First-principles data

r²SCAN molecular dynamics gives the recoil ejection of HfF from the surface of hydroxylated monoclinic HfO2(001), with 7.6 bridging OH per nm², then modified (OH replaced by F: 5.7 per nm²) (E_kick = 16.4 eV away from the surface along its normal, on HfF as a whole incl. bridging ligands, single run, 4 Hf-O, 1 Hf-F and 1 F-Hf anchoring bonds, Hf 1.16 Å below the topmost atom, 1.06 nm² cell, 0 K) (remark: may be off, as the trajectory didn't conserve energy well) an angle of its flight from the normal (as the HfF2O comes clear) of 21 degrees, a kinetic energy of its lateral motion (as the HfF2O comes clear) of 0.14 eV, a kinetic energy of its rotation and vibration (as the HfF2O comes clear) of 1.61 eV, a kinetic energy of the slab (as the HfF2O comes clear) of 2.89 eV and a largest displacement in the slab (as the HfF2O comes clear) of 2.07 Å.